First-principles data

With PET-OMat-S (machine-learned potential), we obtain for tetragonal Pd-Rh-In compound PdRhIn2 in P4/mmm a formation energy of -0.4 eV per atom.

Calculations on tetragonal ordered Ta0.5Nb0.5Pd in P4/mmm with RPA@r2SCAN yield a formation energy of -0.3 eV per atom.